Computed values

Within RPBE, BeCu in Pm-3m, cubic (under [110] uniaxial tensile stress) is found to have a σ<sub>true</sub> (tension, ε = 1%) of 1.82 GPa, a σ<sub>true</sub> (tension, ε = 2.5%) of 4.46 GPa and a σ<sub>true</sub> (tension, ε = 5%) of 8.87 GPa.

Within HSE06 ΔSCF, a Si atom (bonded to 2 O at 1.62 to 1.63 Å and 2 Ge at 2.36 Å; bonded to the added O; 0.4 Å into the Si0.75Ge0.25 from the Si0.75Ge0.25/SiO2 interface at the channel's lower face) at a Si dangling bond (backed by two Ge and one O) with added OH (charge 0; 0.4 Å into the amorphous SiO2 from the Si0.75Ge0.25/SiO2 interface at the channel's lower face) in a stack of HfO<sub>2</sub>/SiO<sub>2</sub> on (001) Si<sub>0.75</sub>Ge<sub>0.25</sub> coherently strained to silicon (remark: atoms' shifts narrowly missed their lab check; one small model of the interface; the alloy is an ordered stand-in; the frozen core made Si's shifts 12% too large in test molecules) is found to have a Si 2p core-level shift relative to the same atom in the defect-free structure of 0.49 eV.

The removal of one surface atom as TaH(g) on initially clean cubic TaN(100) after adsorption of 5.2 H atoms per nm² (0.77 nm² supercell) was studied in RPBE//r²SCAN+rVV10 (remark: not checked against measurements; an upper bound; r2SCAN+rVV10's magnetism here may be an artefact; the slab may be too thin; the starting surface has a lower form), where its E<sub>removal</sub> (easiest site found, any ligands from the surface) equals 7.71 eV.

the gas-phase proton-transfer reaction RhCl2F + HF → RhClF2 + HCl was studied in collision-limit rate theory on ωB97M-V//ωB97X-D3(BJ) (remark: this method missed its lab check on rates; no saddle was found, and the real rate may be far lower), where its log10 of an upper limit on the reaction probability per collision at 100 °C in the high-pressure limit equals -7.2, its log10 of an upper limit on the reaction probability per collision at 200 °C in the high-pressure limit equals -5.7, its log10 of an upper limit on the reaction probability per collision at 300 °C in the high-pressure limit equals -4.8 and its log10 of an upper limit on the reaction probability per collision at 400 °C in the high-pressure limit equals -4.1.

Cs adatom on a free-standing 1T-PtS<sub>2</sub> monolayer with a nearest-neighbour S divacancy across the layer, one vacancy in the top and one in the bottom face was studied in rev-vdW-DF2 on r²SCAN+rVV10 geometries (remark: the same calculation in r2SCAN+rVV10 missed its lab check; the empty opening is metastable), where its E<sub>ads</sub> at the most favorable site, referenced to the isolated atom, positive for binding equals 3.28 eV, its saddle-point energy for permeation relative to the free atom equals 1.59 eV, its energy at the most stable site relative to an adatom on the pristine sheet equals -1.10 eV and its energy change from an adatom on the pristine sheet to the transition state for crossing the sheet equals 3.76 eV.

Within DFT-PBEsol, Cr at the (20-21)[1-210] symmetric tilt grain boundary in hcp Ru (one solute atom per 0.72 nm²) (remark: the same calculation in r2SCAN missed its lab check) is found to have a segregation energy at the most stable site, relative to a substitutional site in bulk Ru (negative = favorable segregation) of 0.13 eV.

An F atom (bonded to C; F-C 1.36 Å; one of 3 alike) of intact adsorbed hexafluoroacetylacetone (enol) on bare (001) surface of monoclinic HfO<sub>2</sub> (adsorption density 0.95 nm⁻²) was studied in r²SCAN ΔSCF on r²SCAN+rVV10 geometries (remark: its lab check passed, but had no case like this; the surface is metastable, as it has a lower form; at best metastable, as a reacted form is lower; a bond of the surface opens), where its F 1s binding energy (referenced to the vacuum level of the adsorbate-free surface, calibrated to one measured line) equals 693.36 eV.

The Mg<sub>Ta</sub> defect in tantalum hemicarbide in P-3m1, trigonal was studied in optB86b-vdW on r²SCAN geometries (remark: not checked against measurements), where its solution energy of Mg relative to bulk Mg and bulk Ta equals 2.36 eV.

Within r²SCAN+rVV10 on rescaled rev-vdW-DF2 geometries, subsurface interstitial F under the Si/Ti-terminated TiSi(210) surface (axes b < c < a, the most weakly bound atom of an adsorbed layer of 10.3 F atoms/nm² (10 per cell), with the others left on the surface, most stable site up to 2.15 Å deep) (remark: the same calculation in rev-vdW-DF2 missed its lab check on pure metals; metastable, as a structure with a displaced host atom lies over 1 eV lower; reference state: metastable, as a structure with a displaced host atom lies lower) is found to have a ΔE vs. F(ads) of 2.42 eV.

The Zn<sub>Si</sub>-Si<sub>i</sub> associate in diamond cubic silicon (total spin moment of 0 μB in the +2 charge state and 1 μB in the +1 charge state) was studied in DFT (r2SCAN) (remark: it has rearranged away from the named sites; such values missed their lab check), where its emission bandwidth at 0 K for electron capture by a center of charge +2 equals 0.04 eV.

Within LAK on r²SCAN geometries, nitrogen-doped ZnSe (F-43m) with a dopant concentration of 6.9×10²⁰ atoms/cm³ (3.12% of the selenium replaced) (non-SOC calculation, ordered array of neutral impurities, host at its undoped r2SCAN lattice constants) (remark: not checked against measurements) is found to have a number of mobile holes per impurity atom of 1.

Within rev-vdW-DF2, the reaction SiHCl3* → SiHCl2* + Cl* on Si-terminated NiSi2(111) precovered with 5.2 CH2CHCH2 per nm² (1.15 nm² cell) (remark: not checked against measurements; the surface itself rearranges; the layer has a lower arrangement that the search missed; the search may have missed a lower arrangement of the layer) is found to have a surface reaction energy ΔE, each adsorbate in its own cell of 0.14 eV.